Computed values

We ran r2SCAN molecular dynamics on the recoil ejection of Cl from the surface of initially bare Mo(110), then modified (added Cl: 7.2 per nm²) (kick along the outward normal to the Cl atom, which has 3 Cl-Mo bonds to the surface and is outermost, 0.84 nm² cell at 0 K, one trajectory after a recoil of 4.51 eV) (remark: the fragment may still share charge with the slab where its flight was stopped) and found that its normal component of the Cl kinetic energy after 10.47 fs is 3.89 eV, its normal component of the Cl kinetic energy after 22.95 fs is 2.87 eV, its normal component of the Cl kinetic energy after 37.62 fs is 2.03 eV, its normal component of the Cl kinetic energy after 51.96 fs is 1.52 eV, its normal component of the Cl kinetic energy after 71.99 fs is 1.12 eV and its normal component of the Cl kinetic energy after 94.9 fs is 0.89 eV.
We ran r2SCAN on HSE06 geometries on the Al–B complex (Al_C–B_C) in cubic diamond (carbon) (charge -1, spin 1/2, about C3v symmetry, nucleus: C with 3 C at 1.50 to 1.51 Å and 1 Al at 1.78 Å, 2.98 Å from the atom with the most spin, mean of 3 alike) and found that its atomic spin population (Voronoi partitioning) is 0.021 electrons.
When the band of the C-H stretch of CH2 bonded to two C (the 2nd highest in wavenumber of 3 such; one mode per cell) at the reacting site after the step Ru(EtCp)2 → C14H17Ru* + H* (Ru(EtCp)2 dissociates at a C-H bond of an ethyl's CH3) on Ir(111) with fcc-site O at one-quarter-monolayer coverage in a (2×2) arrangement (1.0 nm² cell) is calculated with rev-vdW-DF2 (remark: not checked against measurements; the product may have lower forms), the IR intensity per cell with the field normal to the surface is 6.9 km/mol.
When a freestanding Hf0.5Zr0.5O2 membrane with (-111) faces and 6 cation layers, derived from the monoclinic P21/c polymorph (Hf and Zr in alternate planes, bare, doped with 1 Ca for Hf and 1 O vacancy per 44 Å² cell, dopants in the outermost cation layer) is calculated with r2SCAN on r2SCAN+rVV10 geometries (remark: not checked against measurements), the incorporation energy per Ca dopant from rocksalt CaO, with monoclinic HfO2 as by-product is -0.612 eV per Ca and the doping-induced change in the vacuum level difference (dopant-side surface minus opposite surface) is -0.84 eV.